We ran a calculation of effective masses (r²SCAN on HSE06's structure, without spin-orbit coupling) on Zn3Al2Se6 (R3) and found that its splitting between the spin-up and spin-down conduction band minima is 0.00 eV, its energy separation to the next conduction band at the CBM is 0.92 eV, its minimum splitting between the top two valence bands near the VBM is 0.08 eV, its hole effective mass in the lightest direction is 0.47 m_e, its highest hole effective mass in any crystal direction is 3.38 m_e and its splitting between the spin-up and spin-down valence band maxima is 0.00 eV.
We ran a calculation of effective masses (r²SCAN on HSE06's structure, without spin-orbit coupling) on AgMg2GaS4 (I-42m) and found that its splitting between the spin-up and spin-down conduction band minima is 0.00 eV, its energy separation to the next conduction band at the CBM is 0.98 eV, its minimum splitting between the top two valence bands near the VBM is 0.24 eV, its hole effective mass in the lightest direction is 2.31 m_e, its highest hole effective mass in any crystal direction is 6.12 m_e and its splitting between the spin-up and spin-down valence band maxima is 0.00 eV.
When β-Li2BeSiO4 is calculated with a calculation of effective masses (r²SCAN on HSE06's structure, without spin-orbit coupling), the splitting between the spin-up and spin-down conduction band minima is 0.00 eV, the energy separation to the next conduction band at the CBM is 2.68 eV, the minimum splitting between the top two valence bands near the VBM is 0.00 eV, the hole effective mass in the lightest direction is 1.92 m_e, the highest hole effective mass in any crystal direction is 7.62 m_e and the splitting between the spin-up and spin-down valence band maxima is 0.00 eV.
We ran a calculation of effective masses (r²SCAN on HSE06's structure, without spin-orbit coupling) on Ba2HfO4 (I4/mmm) and found that its splitting between the spin-up and spin-down conduction band minima is 0.00 eV, its energy separation to the next conduction band at the CBM is 0.24 eV, its minimum splitting between the top two valence bands near the VBM is 0.24 eV, its hole effective mass in the lightest direction is 0.93 m_e, its highest hole effective mass in any crystal direction is 3.39 m_e and its splitting between the spin-up and spin-down valence band maxima is 0.00 eV.
We ran a calculation of effective masses (r²SCAN on HSE06's structure, without spin-orbit coupling) on PbGa2O5 (Cmcm) and found that its splitting between the spin-up and spin-down conduction band minima is 0.00 eV, its energy separation to the next conduction band at the CBM is 1.90 eV, its minimum splitting between the top two valence bands near the VBM is 0.00 eV, its hole effective mass in the lightest direction is 0.63 m_e, its highest hole effective mass in any crystal direction is 6.05 m_e and its splitting between the spin-up and spin-down valence band maxima is 0.00 eV.
When Li13P4N10Br3 (Fm-3m) is calculated with a calculation of effective masses (r²SCAN on HSE06's structure, without spin-orbit coupling), the splitting between the spin-up and spin-down conduction band minima is 0.00 eV, the energy separation to the next conduction band at the CBM is 1.09 eV, the minimum splitting between the top two valence bands near the VBM is 0.08 eV, the hole effective mass in the lightest direction is 3.57 m_e, the highest hole effective mass in any crystal direction is 3.57 m_e and the splitting between the spin-up and spin-down valence band maxima is 0.00 eV.